DFT results

Q: What does LDA give for Sc2InAlN4 (R-3m, No. 166)?
A: The cell volume per atom is 10.5 Å³/atom.

Q: What does PBEsol give for NaIn2SbTe2 (I-4m2) (remark: without LO-TO splitting)?
A: The ω_max(Γ) is 186 1/cm.